Relaxed structures from a DFT study of these cases:
- a regular Ge-Ge bond with added NH near the interface of nitrided GeO2 on Ge(001)
- a regular Ge-Ge bond near the interface of nitrided GeO2 on Ge(001)

They can include metastable forms and reference structures, such as a clean host or a free molecule. Learned potentials proposed many of the starting structures, and made any amorphous part.

A periodic cell (Ge125H5N9O56, charge +1, net moment 1 μB), relaxed in r2SCAN:
195
Lattice="11.3532 0 0 0 11.3532 0 0.4159 -0.037 28.0251" pbc="T T T"
O 5.677 5.44 0.134
O 10.413 5.706 0.063
O 5.6 0.201 0.293
H 8.062 4.23 0.281
Ge 10.395 3.946 0.412
Ge 6.864 6.656 0.718
Ge 1.705 7.108 0.749
Ge 4.58 10.163 0.78
Ge 1.274 0.949 0.855
Ge 10.702 10.657 0.922
Ge 4.447 4.471 1.01
N 8.611 3.893 1.085
Ge 7.674 2.076 1.213
Ge 5.918 8.561 2.064
Ge 0.232 8.658 2.078
Ge 0.385 2.835 2.165
Ge 8.917 0.251 2.305
Ge 8.341 5.509 2.32
Ge 2.976 11.271 2.269
Ge 5.727 2.89 2.387
Ge 3.016 5.83 2.373
Ge 10.11 7.054 3.413
Ge 7.394 9.994 3.498
Ge 4.381 1.353 3.686
Ge 1.673 4.287 3.675
Ge 4.506 7.25 3.682
Ge 1.584 9.898 3.735
Ge 10.226 1.628 3.774
Ge 7.081 4.248 3.93
Ge 8.747 8.512 4.946
Ge 0.161 5.7 4.991
Ge 5.909 11.318 5.016
Ge 0.236 0.08 5.114
Ge 3.023 2.828 5.117
Ge 3.048 8.556 5.141
Ge 8.698 2.91 5.191
Ge 5.792 5.81 5.215
Ge 10.134 9.952 6.444
Ge 7.287 1.393 6.498
Ge 4.399 4.29 6.546
Ge 10.132 4.349 6.532
Ge 1.604 7.077 6.473
Ge 7.321 7.198 6.511
Ge 4.485 9.97 6.521
Ge 1.619 1.45 6.578
Ge 3.062 0.023 7.941
Ge 5.865 2.849 7.896
Ge 8.719 5.762 7.927
Ge 0.204 8.53 7.873
Ge 8.709 11.339 7.914
Ge 0.174 2.884 7.951
Ge 2.979 5.679 7.966
Ge 5.877 8.554 7.96
Ge 4.457 1.443 9.344
Ge 7.283 4.3 9.289
Ge 10.146 7.151 9.344
Ge 1.64 9.911 9.324
Ge 10.106 1.437 9.361
Ge 1.587 4.265 9.399
Ge 4.439 7.103 9.37
Ge 7.3 9.96 9.37
Ge 8.662 2.909 10.745
Ge 0.207 11.32 10.723
Ge 5.87 0.029 10.752
Ge 3.029 2.824 10.771
Ge 0.183 5.721 10.771
Ge 5.873 5.663 10.763
Ge 3.029 8.516 10.819
Ge 8.715 8.531 10.768
Ge 1.633 1.349 12.157
Ge 7.215 1.501 12.156
Ge 4.454 4.228 12.186
Ge 10.081 4.344 12.171
Ge 1.592 7.079 12.248
Ge 7.306 7.093 12.178
Ge 4.504 9.949 12.205
Ge 10.15 9.92 12.18
Ge 8.69 0.079 13.439
Ge 11.486 2.801 13.422
Ge 3.095 -0.009 13.644
Ge 3.045 5.605 13.602
Ge 5.919 8.495 13.617
Ge 5.785 2.815 13.703
Ge 8.704 5.764 13.691
Ge 11.493 8.47 13.685
Ge 10.063 1.464 14.875
Ge 1.537 4.101 14.866
Ge 7.372 10.038 14.908
Ge 7.297 4.238 15.006
Ge 4.475 7.047 14.998
Ge 1.661 9.892 14.991
Ge 4.396 1.376 15.253
Ge 10.008 7.207 15.294
Ge 11.578 0.085 16.16
Ge 0.35 5.691 16.254
Ge 2.773 8.134 16.347
Ge 8.736 2.861 16.365
Ge 6.023 5.774 16.405
Ge 2.535 2.551 16.523
Ge 9.07 9.267 16.509
Ge 5.984 11.267 16.501
O 1.698 6.767 16.573
O 7.222 7.026 16.88
N 1.237 1.325 17.199
H 9.667 3.708 17.225
N 10.478 10.304 17.192
O 4.962 10.164 17.462
Ge 7.248 1.57 17.793
O 11.547 4.769 17.796
N 2.971 3.62 18.026
O 5.421 5.233 17.986
O 5.707 2.44 18.077
O 3.191 8.21 18.057
N 8.087 9.376 18.108
Ge 7.327 7.762 18.484
Ge 4.713 3.762 18.619
Ge 4.559 9.013 18.724
Ge 1.564 0.635 18.844
Ge 11.119 9.609 18.791
O 1.398 10.236 18.81
Ge 1.562 4.452 18.871
O 11.216 7.865 18.894
O 5.75 7.834 19.189
O 3.221 0.951 19.284
N 8.195 1.087 19.345
O 8.397 6.806 19.44
Ge 8.438 10.584 19.502
O 1.871 5.987 19.65
O 8.553 3.97 19.796
O 0.434 0.935 20.138
O 10.045 10.164 20.075
Ge 0.452 6.852 20.203
O 0.965 3.584 20.26
O 4.148 9.691 20.269
O 4.831 3.768 20.371
Ge 8.833 5.547 20.531
Ge 3.918 0.005 20.588
Ge 8.467 2.409 20.645
O 7.219 10.007 20.604
O 5.421 0.84 20.846
O 10.529 5.829 20.863
Ge 11.643 2.303 21.196
Ge 5.415 2.496 21.433
O 1.075 7.834 21.502
O 9.94 2.359 21.618
O 7.125 2.642 21.794
O 2.892 0.083 21.986
O 7.865 5.609 22.002
Ge 7.195 9.89 22.337
O 1.237 2.235 22.688
O 8.052 8.381 22.655
O 4.238 2.539 22.758
O 5.482 7.212 22.835
H 5.79 9.98 22.88
Ge 2.812 1.516 22.989
Ge 7.213 6.899 22.971
O 8.26 11.134 22.996
Ge 1.442 7.49 23.154
O 1.559 5.75 23.542
O 2.969 8.209 23.606
O 11.498 8.33 23.979
Ge 4.423 7.434 24.209
O 2.979 0.847 24.596
O 7.274 6.535 24.669
Ge 8.531 11.275 24.71
O 9.323 1.472 24.93
O 4.053 5.883 24.944
Ge 2.454 5.189 24.964
O 2.735 3.48 25.244
O 10.088 6.031 25.343
Ge 11.037 9.321 25.326
O 9.357 9.831 25.296
O 0.43 10.92 25.363
O 5.029 8.479 25.489
O 6.933 11.279 25.491
Ge 2.052 0.016 25.823
Ge 8.397 5.88 25.799
H 7.091 3.91 25.886
N 8.085 4.116 25.892
O 5.148 2.018 26.248
Ge 9.049 2.619 26.222
O 1.508 5.83 26.306
O 2.61 9.77 26.254
Ge 3.494 2.579 26.587
Ge 11.253 6.47 26.562
O 11.266 8.228 26.72
Ge 6.445 0.964 26.816
O 10.627 3.018 26.906
Ge 4.07 9.006 26.874
N 2.326 1.25 27.145
O 8.201 6.875 27.249
N 7.95 1.779 27.419
H 10.494 10.443 27.573
O 3.512 7.599 27.789
O 3.669 3.734 27.902

A periodic cell (Ge125H5N9O56), relaxed in r2SCAN:
195
Lattice="11.3532 0 0 0 11.3532 0 0.4159 -0.037 28.0251" pbc="T T T"
Ge 10.451 3.97 0.146
O 5.597 5.48 0.08
O 5.468 0.198 0.266
O 0.198 6.502 0.271
Ge 6.891 6.537 0.727
Ge 4.555 10.089 0.768
Ge 1.258 0.925 0.881
Ge 10.64 10.7 0.934
Ge 4.388 4.494 0.971
Ge 1.586 7.301 1.095
Ge 7.599 2.135 1.176
N 8.813 3.701 1.425
Ge 5.945 8.5 2.04
Ge 0.347 2.843 2.095
H 9.349 3.302 2.2
Ge 8.834 0.284 2.284
Ge 8.307 5.395 2.331
Ge 0.095 8.782 2.283
Ge 2.953 11.204 2.263
Ge 5.667 2.918 2.391
Ge 2.953 5.788 2.414
Ge 10.035 7.01 3.457
Ge 7.378 9.976 3.487
Ge 4.345 1.331 3.665
Ge 1.633 4.186 3.682
Ge 4.476 7.225 3.667
Ge 10.235 1.595 3.763
Ge 1.562 9.947 3.835
Ge 7.029 4.226 3.983
Ge 0.142 5.648 4.987
Ge 8.697 8.488 4.97
Ge 5.882 11.3 4.998
Ge 3.012 2.797 5.137
Ge 0.186 0.086 5.18
Ge 8.679 2.865 5.192
Ge 5.739 5.8 5.238
Ge 3.027 8.529 5.155
Ge 7.261 1.363 6.498
Ge 10.094 4.326 6.536
Ge 1.574 7.04 6.47
Ge 7.272 7.186 6.529
Ge 10.101 9.918 6.468
Ge 4.461 9.96 6.52
Ge 1.589 1.454 6.609
Ge 4.372 4.259 6.567
Ge 3.031 0.005 7.945
Ge 5.85 2.826 7.902
Ge 8.685 5.746 7.928
Ge 0.181 8.496 7.877
Ge 8.676 11.314 7.924
Ge 0.14 2.882 7.97
Ge 2.947 5.652 7.974
Ge 5.84 8.548 7.973
Ge 4.432 1.426 9.345
Ge 7.261 4.279 9.294
Ge 10.12 7.128 9.348
Ge 1.615 9.887 9.323
Ge 10.077 1.417 9.363
Ge 1.556 4.254 9.415
Ge 4.406 7.085 9.37
Ge 7.27 9.944 9.381
Ge 8.639 2.893 10.749
Ge 0.182 11.3 10.718
Ge 5.841 0.016 10.758
Ge 3.005 2.81 10.773
Ge 5.849 5.648 10.759
Ge 11.51 5.709 10.785
Ge 3.002 8.498 10.821
Ge 8.69 8.514 10.769
Ge 1.608 1.33 12.151
Ge 7.19 1.488 12.156
Ge 4.431 4.218 12.182
Ge 10.054 4.328 12.173
Ge 7.282 7.077 12.175
Ge 4.477 9.933 12.203
Ge 10.125 9.906 12.175
Ge 1.572 7.067 12.255
Ge 8.668 0.067 13.435
Ge 11.464 2.786 13.412
Ge 3.036 5.599 13.608
Ge 5.899 8.485 13.611
Ge 3.069 11.327 13.639
Ge 5.761 2.805 13.696
Ge 8.679 5.75 13.688
Ge 11.467 8.46 13.679
Ge 1.52 4.085 14.849
Ge 10.041 1.455 14.867
Ge 7.353 10.024 14.901
Ge 7.271 4.227 15
Ge 4.47 7.046 15.009
Ge 1.632 9.88 14.985
Ge 4.376 1.362 15.237
Ge 9.989 7.196 15.285
Ge 11.552 0.074 16.152
Ge 0.333 5.678 16.231
Ge 2.748 8.127 16.339
Ge 8.714 2.853 16.355
Ge 6.023 5.769 16.412
Ge 2.514 2.53 16.498
Ge 9.047 9.247 16.5
Ge 5.966 11.261 16.485
O 1.69 6.744 16.553
O 7.268 6.959 16.927
N 1.212 1.315 17.187
H 9.64 3.7 17.22
N 10.444 10.304 17.184
O 4.927 10.173 17.445
Ge 7.226 1.565 17.78
O 11.522 4.753 17.77
N 2.95 3.601 17.992
O 5.389 5.224 17.976
O 5.684 2.43 18.067
O 3.14 8.236 18.052
N 8.066 9.36 18.096
Ge 7.312 7.752 18.509
Ge 4.682 3.751 18.597
Ge 4.526 9.022 18.706
Ge 1.531 0.638 18.839
Ge 1.544 4.435 18.834
Ge 11.087 9.609 18.781
O 1.364 10.24 18.808
O 11.204 7.866 18.857
O 5.7 7.819 19.135
O 3.186 0.954 19.287
N 8.17 1.094 19.337
Ge 8.405 10.584 19.484
O 1.892 5.974 19.577
O 8.332 6.857 19.573
O 8.545 4 19.798
O 0.388 0.937 20.123
O 10.008 10.156 20.066
O 0.964 3.565 20.226
Ge 0.496 6.863 20.152
O 4.787 3.771 20.347
O 4.127 9.698 20.256
O 7.148 10.002 20.538
Ge 3.888 0.009 20.589
Ge 8.436 2.428 20.632
Ge 8.872 5.556 20.566
O 5.386 0.849 20.849
O 10.585 5.823 20.8
Ge 11.611 2.312 21.177
Ge 5.376 2.512 21.42
O 1.163 7.847 21.418
O 9.909 2.372 21.601
O 7.086 2.68 21.766
O 2.862 0.086 21.988
O 8.055 5.591 22.122
Ge 7.127 9.832 22.27
O 8.149 8.422 22.548
O 1.203 2.248 22.664
O 4.19 2.572 22.731
H 5.712 9.807 22.789
Ge 2.777 1.534 22.974
O 5.734 7.187 22.985
O 8.051 11.168 22.953
Ge 7.467 6.92 23.089
Ge 1.524 7.447 23.072
O 1.587 5.679 23.337
O 3.104 8.082 23.489
O 11.573 8.333 23.851
Ge 4.496 7.282 24.208
O 2.969 0.928 24.591
O 4.178 5.604 24.604
Ge 8.415 11.238 24.656
Ge 2.497 5.162 24.779
O 7.777 6.718 24.778
O 9.187 1.421 24.881
Ge 11.07 9.42 25.117
O 9.364 9.823 25.098
O 0.459 11.012 25.158
O 2.533 3.491 25.292
H 7.41 3.984 25.436
N 8.398 4.102 25.646
O 6.877 11.204 25.552
O 10.489 5.978 25.655
O 4.952 8.178 25.65
Ge 2.044 0.034 25.783
Ge 8.761 5.835 25.905
O 1.894 6.34 25.92
O 2.671 9.783 26.054
O 5.044 1.993 26.161
Ge 9.042 2.509 26.244
Ge 3.414 2.572 26.563
Ge 11.707 6.784 26.6
O 11.39 8.509 26.581
Ge 6.332 0.973 26.799
Ge 3.956 8.933 26.9
N 2.304 1.209 27.153
O 10.518 2.425 27.158
N 7.747 1.918 27.392
O 8.432 6.71 27.401
H 10.474 10.372 27.589
O 3.63 3.73 27.868
O 3.224 7.682 27.909

A periodic cell (Ge125H5N9O56), relaxed in r2SCAN:
195
Lattice="11.3532 0 0 0 11.3532 0 0.4159 -0.037 28.0251" pbc="T T T"
O 5.469 0.019 0.021
O 5.668 5.46 0.216
O 0.114 6.188 0.159
Ge 6.942 6.582 0.8
Ge 4.519 10.039 0.76
Ge 1.235 0.94 0.857
Ge 9.959 3.928 0.881
Ge 10.685 10.606 0.939
Ge 4.437 4.399 0.975
Ge 1.485 7.05 1.011
Ge 7.4 1.575 1.131
N 8.601 2.887 1.493
Ge 5.886 8.465 2.083
Ge 0.314 2.785 2.199
Ge 8.7 5.646 2.217
Ge 0.186 8.698 2.235
Ge 2.973 11.258 2.247
Ge 8.78 11.31 2.314
Ge 5.7 2.798 2.359
Ge 2.948 5.677 2.39
H 8.661 2.937 2.502
Ge 10.086 7.174 3.585
Ge 7.321 9.824 3.608
Ge 4.322 1.357 3.716
Ge 10.149 1.458 3.726
Ge 1.602 4.184 3.736
Ge 7.209 4.289 3.718
Ge 4.424 7.171 3.653
Ge 1.624 9.912 3.774
Ge 0.136 5.681 5.023
Ge 5.861 11.286 5.017
Ge 0.188 0.015 5.131
Ge 8.67 2.861 5.129
Ge 5.815 5.729 5.103
Ge 8.684 8.481 5.118
Ge 2.975 2.783 5.183
Ge 3.034 8.504 5.156
Ge 7.263 1.373 6.477
Ge 4.422 4.254 6.514
Ge 10.091 4.29 6.514
Ge 1.583 7.042 6.495
Ge 7.253 7.098 6.545
Ge 4.462 9.931 6.531
Ge 10.113 9.93 6.516
Ge 1.559 1.397 6.603
Ge 8.686 -0.008 7.931
Ge 5.85 2.813 7.892
Ge 2.996 5.649 7.949
Ge 8.68 5.686 7.937
Ge 0.182 8.487 7.904
Ge 3.022 11.328 7.947
Ge 0.136 2.854 7.96
Ge 5.846 8.511 7.971
Ge 4.429 1.411 9.332
Ge 7.253 4.251 9.31
Ge 10.111 7.101 9.341
Ge 1.613 9.876 9.345
Ge 10.076 1.425 9.388
Ge 1.579 4.239 9.377
Ge 4.413 7.077 9.386
Ge 7.281 9.935 9.36
Ge 5.847 0.004 10.744
Ge 0.184 11.3 10.73
Ge 3.011 2.801 10.763
Ge 8.636 2.886 10.772
Ge 5.854 5.639 10.77
Ge 0.173 5.694 10.761
Ge 3.006 8.49 10.834
Ge 8.695 8.507 10.76
Ge 1.616 1.332 12.154
Ge 7.186 1.477 12.161
Ge 4.43 4.209 12.183
Ge 10.066 4.33 12.17
Ge 7.288 7.079 12.176
Ge 4.484 9.932 12.204
Ge 10.126 9.897 12.177
Ge 1.568 7.057 12.251
Ge 8.668 0.06 13.436
Ge 11.473 2.791 13.414
Ge 3.03 5.592 13.602
Ge 5.904 8.486 13.613
Ge 3.081 11.332 13.642
Ge 5.765 2.806 13.703
Ge 8.696 5.762 13.687
Ge 11.473 8.457 13.684
Ge 10.045 1.457 14.859
Ge 1.517 4.093 14.859
Ge 7.351 10.029 14.908
Ge 7.28 4.242 14.996
Ge 4.461 7.044 14.995
Ge 1.642 9.885 14.987
Ge 4.38 1.371 15.248
Ge 9.992 7.206 15.298
Ge 11.564 0.09 16.148
Ge 0.336 5.688 16.246
Ge 8.725 2.863 16.345
Ge 2.758 8.131 16.344
Ge 6.019 5.788 16.403
Ge 2.522 2.549 16.508
Ge 9.051 9.27 16.504
Ge 5.973 11.274 16.498
O 1.697 6.75 16.564
O 7.22 7.032 16.894
N 1.218 1.333 17.188
H 9.658 3.704 17.208
N 10.456 10.32 17.18
O 4.941 10.179 17.457
Ge 7.239 1.588 17.78
O 11.533 4.765 17.788
N 2.963 3.628 17.999
O 5.404 5.253 17.979
O 5.7 2.46 18.062
O 3.173 8.222 18.055
N 8.068 9.398 18.102
Ge 7.315 7.784 18.494
Ge 4.698 3.778 18.602
Ge 4.54 9.031 18.721
Ge 1.542 0.653 18.839
O 11.21 7.878 18.841
Ge 11.105 9.622 18.772
O 1.382 10.253 18.8
Ge 1.559 4.459 18.85
O 5.733 7.855 19.187
O 3.2 0.969 19.274
N 8.2 1.129 19.329
O 8.387 6.852 19.468
Ge 8.433 10.62 19.484
O 1.886 6.002 19.599
O 8.532 4.025 19.808
O 0.404 0.959 20.124
O 10.035 10.177 20.057
O 1 3.585 20.248
Ge 0.477 6.883 20.154
O 4.132 9.718 20.262
O 4.81 3.797 20.352
Ge 3.905 0.031 20.581
Ge 8.452 2.451 20.638
Ge 8.853 5.593 20.551
O 7.208 10.089 20.597
O 5.4 0.879 20.834
O 10.565 5.848 20.816
Ge 11.632 2.33 21.185
Ge 5.391 2.533 21.424
O 1.112 7.897 21.416
O 9.93 2.415 21.602
O 7.103 2.684 21.781
O 2.872 0.11 21.973
O 7.962 5.692 22.063
Ge 7.311 9.998 22.335
O 8.21 8.498 22.564
O 1.216 2.254 22.678
O 4.205 2.58 22.738
O 5.681 7.364 22.938
H 5.937 10.069 22.95
O 8.39 11.285 22.909
Ge 2.792 1.539 22.981
Ge 7.408 7.034 23.036
Ge 1.482 7.462 23.058
O 1.613 5.682 23.222
O 3.03 8.144 23.515
O 11.508 8.277 23.885
Ge 4.456 7.358 24.181
Ge 8.6 0.075 24.646
O 2.99 0.878 24.582
O 4.159 5.666 24.554
Ge 2.49 5.153 24.681
O 7.659 6.805 24.727
O 9.376 1.59 25.067
O 6.919 -0.011 25.244
O 2.574 3.481 25.195
Ge 11.056 9.387 25.156
O 9.387 9.933 25.167
O 0.477 10.968 25.154
H 7.044 4.07 25.594
N 8.038 4.19 25.749
O 10.29 5.882 25.672
O 4.889 8.204 25.661
Ge 2.049 0.021 25.786
O 1.757 6.285 25.789
Ge 8.547 5.902 25.905
O 5.037 1.999 26.101
O 2.606 9.772 26.17
Ge 8.91 2.729 26.355
Ge 3.411 2.588 26.515
Ge 11.583 6.663 26.522
Ge 6.315 0.906 26.61
O 11.31 8.398 26.595
Ge 3.865 8.829 26.957
N 2.269 1.249 27.123
O 10.344 3.351 27.184
N 7.746 1.724 27.338
O 8.268 6.879 27.341
H 10.536 10.347 27.574
O 3.681 3.777 27.778
O 3.085 7.504 27.813

A periodic cell (Ge125H5N9O56, charge +2), relaxed in r2SCAN:
195
Lattice="11.3532 0 0 0 11.3532 0 0.4159 -0.037 28.0251" pbc="T T T"
O 5.632 5.515 0.143
O 0.048 5.904 0.102
O 5.742 0.144 0.197
H 8.256 4.423 0.313
Ge 10.593 4.102 0.49
Ge 1.241 0.935 0.833
Ge 6.831 6.699 0.785
Ge 4.556 10.149 0.806
Ge 4.45 4.427 0.936
Ge 10.673 10.611 0.881
Ge 1.52 7.016 1.013
Ge 7.172 1.338 1.115
N 8.922 4.402 1.085
Ge 5.854 8.551 2.1
Ge 0.379 2.784 2.203
Ge 0.101 8.646 2.157
Ge 8.841 0.038 2.313
Ge 2.959 11.306 2.259
Ge 5.728 2.854 2.351
Ge 2.985 5.667 2.402
Ge 8.363 5.654 2.362
Ge 10.037 7.09 3.54
Ge 7.331 9.888 3.603
Ge 4.343 1.38 3.714
Ge 10.106 1.59 3.694
Ge 4.421 7.201 3.673
Ge 1.577 9.879 3.712
Ge 1.623 4.205 3.757
Ge 7.123 4.23 3.854
Ge 0.118 5.672 5.029
Ge 5.857 11.306 5.036
Ge 0.154 0.044 5.055
Ge 8.68 8.471 5.076
Ge 2.985 2.787 5.196
Ge 8.649 2.87 5.179
Ge 5.745 5.728 5.162
Ge 2.994 8.519 5.151
Ge 7.244 1.374 6.513
Ge 10.08 4.303 6.541
Ge 1.558 7.052 6.5
Ge 7.235 7.113 6.537
Ge 4.435 9.94 6.527
Ge 10.094 9.945 6.476
Ge 1.535 1.388 6.574
Ge 4.371 4.269 6.571
Ge 5.831 2.827 7.918
Ge 8.664 5.71 7.945
Ge 0.161 8.512 7.894
Ge 2.999 11.336 7.945
Ge 8.672 11.333 7.936
Ge 0.127 2.846 7.961
Ge 2.948 5.662 7.984
Ge 5.822 8.518 7.969
Ge 4.405 1.416 9.342
Ge 7.242 4.266 9.324
Ge 10.098 7.122 9.346
Ge 10.062 1.421 9.39
Ge 1.549 4.237 9.4
Ge 4.395 7.085 9.397
Ge 1.598 9.882 9.35
Ge 7.26 9.932 9.367
Ge 5.829 0.006 10.749
Ge 0.171 11.303 10.741
Ge 2.994 2.806 10.778
Ge 8.628 2.891 10.777
Ge 5.838 5.647 10.783
Ge 11.502 5.702 10.773
Ge 2.992 8.498 10.844
Ge 8.676 8.511 10.773
Ge 1.602 1.335 12.169
Ge 7.175 1.478 12.165
Ge 4.416 4.214 12.197
Ge 10.05 4.335 12.185
Ge 7.275 7.081 12.192
Ge 4.472 9.937 12.217
Ge 10.112 9.9 12.188
Ge 1.558 7.058 12.262
Ge 8.659 0.065 13.447
Ge 11.462 2.796 13.428
Ge 3.021 5.597 13.623
Ge 5.894 8.49 13.626
Ge 3.07 -0.016 13.655
Ge 5.754 2.805 13.709
Ge 8.68 5.76 13.703
Ge 11.461 8.457 13.694
Ge 10.037 1.458 14.874
Ge 1.506 4.094 14.877
Ge 7.346 10.031 14.92
Ge 7.269 4.234 15.008
Ge 4.461 7.047 15.015
Ge 1.632 9.885 14.993
Ge 4.374 1.373 15.261
Ge 9.984 7.202 15.312
Ge 11.56 0.089 16.162
Ge 0.327 5.685 16.272
Ge 8.717 2.863 16.36
Ge 6.02 5.78 16.422
Ge 2.748 8.132 16.353
Ge 2.517 2.552 16.525
Ge 9.049 9.268 16.517
Ge 5.965 11.271 16.51
O 1.691 6.749 16.563
O 7.251 6.994 16.922
N 1.222 1.326 17.2
H 9.651 3.712 17.215
N 10.455 10.315 17.192
O 4.928 10.181 17.466
Ge 7.235 1.58 17.796
O 11.532 4.775 17.822
N 2.958 3.622 18.023
O 5.403 5.239 17.993
O 5.692 2.442 18.083
O 3.157 8.224 18.063
N 8.068 9.385 18.114
Ge 7.317 7.769 18.511
Ge 4.697 3.767 18.618
Ge 4.533 9.022 18.723
Ge 11.109 9.623 18.785
O 1.386 10.251 18.817
Ge 1.549 0.649 18.851
Ge 1.561 4.462 18.879
O 11.21 7.878 18.867
O 5.723 7.841 19.175
O 3.201 0.969 19.308
N 8.192 1.113 19.347
O 8.364 6.873 19.548
Ge 8.437 10.606 19.495
O 1.89 6.006 19.634
O 8.543 4.015 19.822
O 0.41 0.963 20.134
O 10.04 10.175 20.072
Ge 0.474 6.882 20.174
O 1.01 3.601 20.292
O 4.137 9.699 20.273
O 4.818 3.784 20.37
Ge 3.913 0.012 20.594
Ge 8.464 2.438 20.648
Ge 8.861 5.579 20.57
O 7.232 10.04 20.621
O 10.569 5.851 20.849
O 5.41 0.854 20.859
Ge 11.639 2.327 21.199
Ge 5.408 2.515 21.428
O 1.095 7.895 21.461
O 9.937 2.402 21.624
O 7.117 2.664 21.797
O 2.899 0.08 22.008
O 7.987 5.651 22.103
Ge 7.324 9.951 22.35
O 1.227 2.23 22.699
O 8.233 8.467 22.655
O 4.228 2.569 22.757
O 5.695 7.365 22.948
O 8.42 11.226 22.938
Ge 2.813 1.532 22.975
H 5.959 10.056 22.979
Ge 7.415 6.991 23.053
Ge 1.521 7.44 23.071
O 1.661 5.667 23.277
O 3.049 8.139 23.572
O 11.562 8.144 24.03
Ge 4.497 7.372 24.208
O 3.021 0.895 24.605
O 4.218 5.689 24.633
Ge 8.663 -0.003 24.654
Ge 2.563 5.146 24.708
O 7.585 6.703 24.761
O 9.426 1.526 25.047
O 2.633 3.468 25.197
Ge 11.101 9.328 25.224
O 9.429 9.866 25.233
O 0.495 10.919 25.177
O 6.995 11.296 25.328
O 10.276 5.817 25.656
O 4.935 8.242 25.685
Ge 2.069 0.016 25.775
H 7.142 3.961 25.92
Ge 8.536 5.897 25.942
O 1.814 6.206 25.896
N 8.138 4.147 25.969
O 5.097 1.968 26.184
O 2.605 9.768 26.212
Ge 9.108 2.667 26.351
Ge 3.439 2.563 26.506
Ge 11.584 6.601 26.456
Ge 6.451 0.969 26.612
O 11.328 8.319 26.686
O 10.679 3.095 27.044
Ge 3.921 8.891 26.965
N 2.293 1.238 27.12
N 7.897 1.755 27.395
O 8.304 6.873 27.394
H 10.472 10.414 27.526
O 3.684 3.75 27.784
O 3.154 7.588 27.902
